Crystal	Symmetry	System	Theory	Result	lab value
SnV$_2$O$_6$	P4$_2$/mnm, tetragonal	element: O	harmonic phonons in HSE06 (with PBEsol+U's Born charges)	lowest ω$_{opt}$(Γ) from HSE06 (< 0 if imaginary) 99 cm-1; highest Γ-point phonon frequency without LO-TO splitting (HSE06) 828 cm-1; HSE06-calculated lowest vibrational frequency among modes that double the unit cell (negative for an unstable mode) 15 cm-1; wavenumber of the largest imaginary mode at the HSE06 level (written as negative, 0 if absent) 0 cm-1; maximum phonon frequency (HSE06) 833 cm-1; average vibrational frequency calculated with the HSE06 hybrid functional 398 cm-1	-
CuMg$_3$O$_4$	I4/mcm, tetragonal	element: O	harmonic phonons in HSE06 (with PBEsol+U's Born charges)	lowest ω$_{opt}$(Γ) from HSE06 (< 0 if imaginary) 173 cm-1; highest Γ-point phonon frequency without LO-TO splitting (HSE06) 598 cm-1; HSE06-calculated lowest vibrational frequency among modes that double the unit cell (negative for an unstable mode) 143 cm-1; wavenumber of the largest imaginary mode at the HSE06 level (written as negative, 0 if absent) 0 cm-1; maximum phonon frequency (HSE06) 644 cm-1; average vibrational frequency calculated with the HSE06 hybrid functional 370 cm-1	-
VO2	C2	element: V	harmonic phonons in HSE06 (with PBEsol+U's Born charges)	lowest ω$_{opt}$(Γ) from HSE06 (< 0 if imaginary) 155 cm-1; highest Γ-point phonon frequency without LO-TO splitting (HSE06) 967 cm-1; HSE06-calculated lowest vibrational frequency among modes that double the unit cell (negative for an unstable mode) 70 cm-1; wavenumber of the largest imaginary mode at the HSE06 level (written as negative, 0 if absent) 0 cm-1; maximum phonon frequency (HSE06) 1059 cm-1; average vibrational frequency calculated with the HSE06 hybrid functional 420 cm-1	VO2 (low-temperature phase, P21/c): highest zone-centre phonon 710 cm⁻¹ (infrared-active, E perpendicular to a_m, infrared spectroscopy)
wurtsalt ZnZrN$_2$	-	-	harmonic phonons in HSE06 (as a correction to r2SCAN's)	lowest ω$_{opt}$(Γ) from HSE06 (< 0 if imaginary) 103 cm-1; highest Γ-point phonon frequency without LO-TO splitting (HSE06) 696 cm-1; HSE06-calculated lowest vibrational frequency among modes that double the unit cell (negative for an unstable mode) 60 cm-1; wavenumber of the largest imaginary mode at the HSE06 level (written as negative, 0 if absent) 0 cm-1; maximum phonon frequency (HSE06) 748 cm-1; average vibrational frequency calculated with the HSE06 hybrid functional 345 cm-1	-
beta-VTeO$_4$	-	-	harmonic phonons in HSE06+D3 (with PBEsol+U's Born charges)	lowest ω$_{opt}$(Γ) from HSE06 (< 0 if imaginary) 60 cm-1; average vibrational frequency calculated with the HSE06 hybrid functional 402 cm-1; maximum phonon frequency (HSE06) 1075 cm-1; HSE06 zero-point energy 74.7 meV/atom; centroid of the O partial phonon DOS (HSE06) 464 cm-1; HSE06 mean force constant of O 265 N/m	-
Ba$_3$Ti$_2$O$_7$	I4/mmm, tetragonal	element: Ti	harmonic phonons in HSE06 (as a correction to r2SCAN's)	lowest ω$_{opt}$(Γ) from HSE06 (< 0 if imaginary) -178 cm-1; highest Γ-point phonon frequency without LO-TO splitting (HSE06) 622 cm-1; HSE06-calculated lowest vibrational frequency among modes that double the unit cell (negative for an unstable mode) -179 cm-1; wavenumber of the largest imaginary mode at the HSE06 level (written as negative, 0 if absent) -179 cm-1; maximum phonon frequency (HSE06) 751 cm-1	-
PbZrO4	P2/c	element: Zr	harmonic phonons in HSE06 (as a correction to r2SCAN's)	lowest ω$_{opt}$(Γ) from HSE06 (< 0 if imaginary) 104 cm-1; highest Γ-point phonon frequency without LO-TO splitting (HSE06) 714 cm-1; HSE06-calculated lowest vibrational frequency among modes that double the unit cell (negative for an unstable mode) 63 cm-1; wavenumber of the largest imaginary mode at the HSE06 level (written as negative, 0 if absent) 0 cm-1; maximum phonon frequency (HSE06) 720 cm-1; average vibrational frequency calculated with the HSE06 hybrid functional 337 cm-1	-